r2SCAN+rVV10 predicts that Ga₃AlP₄ (R3m, no. 160) (under 3 GPa pressure) has a hole mass (harmonic mean over directions) of 0.289 m_e.
optB86b-vdW predicts that Pt₅SSe₅Te₄ (P3m1, no. 156) (remark: doubtful: it includes the strain energy of another functional's geometry) has an energy of formation of -0.35 eV/atom.